First-principles data

DFT-r2SCAN gives an O atom (bonded to 2 Ga and 1 Zn; 2.66 Å from the defect) at interstitial H (charge -1; as H on metal; nearest metals Zn at 1.6 Å, Ga at 1.8 Å, Ga at 2.9 Å, Zn at 3.1 Å and Zn at 3.2 Å) in amorphous Ga-Zn oxide (Ga:Zn = 2:1) (remark: such values missed their lab check; a learned potential made the glass; usually not the lowest form at this charge) a quadrupole coupling C_Q of ¹⁷O of 5.15 MHz and a field-gradient asymmetry η of 0.71.
HSE06 on r2SCAN geometries gives an O atom (bonded to 3 In and 1 Zn; 3.35 Å from the defect) at an O vacancy (charge +2; the missing O was bonded to 2 In and 2 Zn; nearest metals In at 2.1 Å, Zn at 2.4 Å, In at 2.5 Å, Zn at 2.7 Å and Zn at 2.9 Å) in amorphous In-Ga-Zn oxide (In:Ga:Zn = 5:1:3) (remark: such values missed their lab check; a learned potential made the glass; includes a lasting rearrangement of the glass) a quadrupole coupling C_Q of ¹⁷O of -1.97 MHz.
DFT-r2SCAN gives an O atom (bonded to 1 In, 1 Ga and 1 Zn; 3.53 Å from the defect) at an O vacancy holding two H (charge +2; as one H on metal and a hydroxyl; the missing O was bonded to 1 In, 1 Ga and 2 Zn; nearest metals Zn at 1.9 Å, Zn at 2.0 Å, Ga at 2.2 Å, In at 2.4 Å and Ga at 3.5 Å) in amorphous phase of In-Ga-Zn-O with 1:4:1 cation stoichiometry (remark: such values missed their lab check; a learned potential made the glass; the structure isn't a minimum in HSE06) a quadrupole coupling C_Q of ¹⁷O of 5.62 MHz and a field-gradient asymmetry η of 0.30.
DFT-r2SCAN predicts that an O atom (bonded to 1 In, 1 Ga and 2 Zn; to 1 In, 1 Ga and 1 Zn without the defect; 2.73 Å from the defect) at interstitial H (charge -1; as H on metal; nearest metals Ga at 1.6 Å, Zn at 1.9 Å, Zn at 3.1 Å, In at 3.2 Å and In at 3.3 Å) in amorphous phase of In-Ga-Zn-O with 2:1:3 cation stoichiometry (remark: such values missed their lab check; a learned potential made the glass; usually not the lowest form at this charge; includes a lasting rearrangement of the glass) has a quadrupole coupling C_Q of ¹⁷O of -2.54 MHz and a field-gradient asymmetry η of 0.88.